We ran r2SCAN on the V_Ti–He complex in tetragonal TiAlN2 in I4_1/amd, no. 141 (He next to 6 N, one Al atom moved from its own site to a site of Ti) and found that its closest He-N contact is 2.17 Å and its distance from He to the nearest ideal Al lattice site (vacant) is 0.01 Å.